DFT results

r²SCAN on HSE06 geometries predicts that the Zn_Al–Zn_Al center in AlN (charge +1, spin 3/2, about Cs symmetry, nucleus: Al with 4 N at 1.86 to 1.89 Å, 1.89 Å from the atom with the most spin) (remark: the isotropic part lacks core polarization) has an isotropic hyperfine parameter a for ²⁷Al of -13.9 MHz and an axial part b of the aluminum-27 hyperfine interaction (A∥ = A_iso + 2b) of 0.39 MHz.